DFT results

Task: estimate the r2SCAN result for CrSe2 (space group P-3m1).
Answer: formation energy per atom -0.64 eV per atom

Q: What does r2SCAN+rVV10 give for monoclinic CdC₆H₆O₆N₂·5H₂O (space group C2/c, monoclinic)?
A: The formation energy per atom is -0.87 eV per atom.

Task: estimate the r2SCAN+rVV10 result for orthorhombic SrY₂O₄ (space group Pnma, orthorhombic).
Answer: formation energy per atom -3.69 eV per atom

Q: What does r2SCAN+rVV10 give for rhombohedral La₄Ru₂I (space group R3̄m, rhombohedral)?
A: The formation energy per atom is -0.58 eV per atom.

Q: What does r2SCAN give for monoclinic Zr₃AsTe₃ (space group P2₁/m, monoclinic)?
A: The formation energy per atom is -1.13 eV per atom.

Q: What does r2SCAN give for Sc2NiSi3 (space group P6/mmm)?
A: The formation energy per atom is -0.77 eV per atom.

Q: What does r2SCAN+rVV10 give for Ba2MoO4 (space group I4/mmm)?
A: The formation energy per atom is -2.78 eV per atom.

Q: What does r2SCAN give for Pt3Cu2 (space group I4/mmm) (no spin)?
A: The formation energy per atom is -0.13 eV per atom.

Q: What does r2SCAN give for beta-Sn2P2O7 (space group P-1)?
A: The formation energy per atom is -2.06 eV per atom.

Task: estimate the r2SCAN result for hexagonal GdMgPt (space group P6̄2m, hexagonal).
Answer: formation energy per atom -0.97 eV per atom

Q: What does r2SCAN give for CaZr2Rh3 (space group P4/mmm)?
A: The formation energy per atom is -0.77 eV per atom.

Task: estimate the r2SCAN result for tetragonal Ca₂Cu₄GaSi₃ (space group P4mm, tetragonal).
Answer: formation energy per atom -0.40 eV per atom

Q: What does r2SCAN give for hexagonal Li₂Ni₁₂P₇ (space group P6̄, hexagonal)?
A: The formation energy per atom is -0.61 eV per atom.

Task: estimate the PBEsol result for monoclinic Hf₃Zr₂N₄ (space group C2/m, monoclinic).
Answer: formation energy per atom -1.73 eV per atom

Task: estimate the r2SCAN result for Mg3V2O8 (space group R-3m).
Answer: formation energy per atom -2.82 eV per atom

Task: estimate the r2SCANh result for monoclinic InGa₁₅Ge₈S₈ (space group C2, monoclinic).
Answer: formation energy per atom -0.39 eV per atom